First-principles data

compound & symmetry & system & method & remark & result \\
\hline
VOF & Pnma & N substituting for O, 1 in 8 & r2SCAN+D3(BJ)-ATM & - & net spin magnetization integrated over the cell 15 μB; largest local spin magnetic moment μ_spin 1.690 μB \\
LaSr₂SbO₆ & No. 14 & neutral Sr vacancy (V_Sr), 40-atom cell & r²SCAN & - & net spin magnetization integrated over the cell 2 μB; largest local spin magnetic moment μ_spin 0.247 μB \\
CdMgSSe & No. 156 & Sb replacing S (Sb_S) (site 3 of 3), 1 in 9 & r2SCAN+D3(BJ)-ATM & - & net spin magnetization integrated over the cell 1 μB; largest local spin magnetic moment μ_spin 0.319 μB \\
SnGeSi₁₀ & No. 25 & P replacing Si (P_Si) (site 8 of 10), 1 in 20 & AM05 & doubtful & net spin magnetization integrated over the cell 0.092 μB; largest local spin magnetic moment μ_spin 0.008 μB \\
Al₃As₂Sb & No. 186 & neutral Al vacancy (V_Al) (next to 4 As), 48-atom cell & AK13 & doubtful: the moment doesn't fit the electron count, so bands are partly filled on this k-mesh & net spin magnetization integrated over the cell 2.109 μB; largest local spin magnetic moment μ_spin 0.251 μB \\
InSr₂SbO₆ & No. 12 & P replacing O (P_O) (3-fold site), 1 in 18 & GGA-PBEsol & - & net spin magnetization integrated over the cell 1 μB; largest local spin magnetic moment μ_spin 0.446 μB \\
YLiCs₂I₆ & No. 225 & neutral Li vacancy (V_Li), 40-atom cell & r2SCAN+D3(BJ) & doubtful: the moment doesn't fit the electron count, so bands are partly filled on this k-mesh & net spin magnetization integrated over the cell 0.500 μB; largest local spin magnetic moment μ_spin 0.035 μB \\
YSr₂AsO₆ & No. 148 & neutral Sr vacancy (V_Sr), 30-atom cell & GGA-PBEsol & - & net spin magnetization integrated over the cell 2 μB; largest local spin magnetic moment μ_spin 0.262 μB \\
zinc-blende Si₀.₅Ge₀.₅ & - & Na replacing Si (Na_Si), 1 in 27 & vdW-DF-cx & doubtful & net spin magnetization integrated over the cell 0.999 μB \\
NiBa₂Te₄O₁₀Cl₂ & No. 2 & neutral Cl vacancy (V_Cl), 38-atom cell & N12 & - & net spin magnetization integrated over the cell 3 μB; largest local spin magnetic moment μ_spin 1.423 μB \\
AlIn₃Sc₂N₆ & No. 8 & neutral N interstitial (Nᵢ), 24-atom cell & WC & doubtful: the moment doesn't fit the electron count, so bands are partly filled on this k-mesh & net spin magnetization integrated over the cell 0.875 μB; largest local spin magnetic moment μ_spin 0.297 μB \\
Zr3PbO8 & I-42m & neutral Zr vacancy (8-fold site), 24-atom cell & r²SCAN & - & net spin magnetization integrated over the cell 4 μB; largest local spin magnetic moment μ_spin 0.775 μB \\